Computed values

Formula; Space group; System; Functional; Remark; Result
monoclinic HfO2; #14; vacancy-Sn pair (V_O–Sn_Hf), at the O site with 3 Hf neighbors (average distance 2.08 Å), spin moment 0 μB in the 0 charge state and 1 μB in the -1 charge state; DD-r2SCAN; "the host also self-traps holes; such values missed their lab check"; "vertical emission energy if radiative (hole capture at charge -1) 4.14 eV; vertical photoionization energy (hole release from charge 0) 6.29 eV"
polar orthorhombic (Pca21) ZrO2 with Bi on 12.5% of the cation sites and compensating vacancies on 3.12% of the O sites; -; cell relaxed to zero stress, single Zr28Bi4O62 SQS, all units switched together via the tetragonal structure; HSE06 on r2SCAN+rVV10 geometries; "not checked against measurements; the tetragonal structure is distorted; the reversed state isn't stable"; barrier to reach the tetragonal phase 20.0 meV per formula unit
HfCp(NMe2)3 adsorbed on bare Ru(0001); -; coverage 0.99 per nm², intact; r2SCAN+rVV10; -; "shortest bond from adsorbate N to surface Ru 2.20 Å; largest change in Hf-N bond length on adsorption 0.137 Å; largest change in Hf-C bond length on adsorption 0.131 Å; largest change in C-H bond length on adsorption 0.024 Å"
a-GaZnO (Ga:Zn = 1:1); -; "Ga atom (bonded to 4 O; 3.61 Å from the defect) at interstitial H (charge -1; as a hydroxyl; nearest metals Ga at 2.4 Å, Zn at 2.4 Å, Zn at 2.7 Å, Zn at 3.1 Å and Zn at 3.2 Å)"; LAK on r2SCAN geometries; "such values missed their lab check; a learned potential made the glass; metals trap two of the electrons, and in HSE06 such forms are almost never as stable as charge +1; includes a lasting rearrangement of the glass"; quadrupole coupling C_Q of ⁷¹Ga 14.3 MHz
the gas-phase ion-pair formation e⁻ + CFBr3 → CFBr2⁺ + Br⁻ + e⁻; -; -; PBE0-D3(BJ)//ωB97X-D3(BJ); not checked against measurements; thermochemical threshold energy at 0 K 7.19 eV
antipolar orthorhombic (Pbca) HfO2 with Ce on 12.5% of the cation sites, with the dopants filling adjacent cation planes in turn, normal to the polar phase's c axis; -; Hf28Ce4O64 supercell, cell shape and volume relaxed to zero stress; DFT (r2SCAN); not checked against measurements; energy relative to the polar Pca21 phase -11.5 meV per formula unit
amorphous Si3N4 with 4.3 F and 4.3 NH per nm²; -; Mo(CO)6 adsorbed, 1.16 nm² cell; transition-state theory on HSE06-D3(BJ)//r2SCAN+rVV10; "not checked against measurements; one patch of a glass that a learned potential made; the slab has a lower form"; "Arrhenius activation energy of molecular desorption (250 °C) 0.58 eV; log10 of the rate constant of molecular desorption in s⁻¹ (150 °C) 9.8; log10 of the rate constant of molecular desorption in s⁻¹ (250 °C) 11.2; log10 of the rate constant of molecular desorption in s⁻¹ (350 °C) 12.1; log10 of the rate constant of molecular desorption in s⁻¹ (450 °C) 12.7"
adsorbate-free W (110) facet; -; "Mo atom (in Cl2Mo; bonded to 2 Cl, and to 4 W of the surface) of reacted MoOCl4 (split into Cl2Mo (on W), O (on W) and 2 × Cl (on W)), 0.88 nm⁻² coverage"; RPBE ΔSCF on r2SCAN+rVV10 geometries; "its lab check passed, but had no case like this; its calibration, in a metal, may not carry over; other products may be lower; less sure for a transition metal in a compound"; core-level Mo 3d5/2 binding energy (from the Fermi level, calibrated to one measured line) 227.44 eV
first intermediate in the aqueous oxidation of the Ge-Si bond of Ge(OSiH3)(SiH3)2-SiH3 (a cluster model of SiGe under its native oxide) by HO2⁻; -; "3 further explicit waters, etchant at 1 mol/L, multistep oxidation; at this point: adduct"; ωB97M-V/SMD//B3LYP-D4; -; "Ge-Si Wiberg bond order (bond to the leaving group) 0.96; intrinsic atomic orbital charge on the central Ge 0.33 e; intrinsic atomic orbital charge on the leaving Si 0.43 e"
reaction BC* → B* + C* on Al/Rh-terminated RhAl(110); -; -; harmonic transition-state theory on rev-vdW-DF2; this method missed its lab check on barriers; "log10 of the forward rate constant in s⁻¹ (200 °C) -2.1; log10 of the forward rate constant in s⁻¹ (300 °C) 0.6; log10 of the forward rate constant in s⁻¹ (400 °C) 2.5; log10 of the backward rate constant in s⁻¹ (300 °C, per site at unit coverages) 6.6"
the first transition state in the aqueous cleavage of the Si-F bond of Si(OH)F2-F by acid hydrolysis with H3O⁺; -; "3 further explicit waters, etchant at 1 mol/L, associative path; at this point: Si-O forms"; B3LYP-D4/C-PCM; -; "Si-F distance (bond to the leaving group) 1.601 Å; magnitude of the imaginary frequency 114 cm-1; Si-O distance (forming bond) 2.223 Å; angle between the forming bond and the bond to the leaving group 80 degrees"
3C-CSi; #216; vacancy-O pair (V_Si–O_C), 3C polytype, charge +1, spin 3/2, about C3v symmetry, nucleus: Si with 4 C at 1.84 to 1.89 Å, 1.84 Å from the atom with the most spin, mean of 6 alike; DD-PBE0 on HSE06 geometries; "a state with opposed spins is lower; not HSE06's ground state; the isotropic part lacks core polarization"; "isotropic ²⁹Si hyperfine coupling a 10.1 MHz; axial ²⁹Si hyperfine coupling b (A∥ = a + 2b) 0.18 MHz"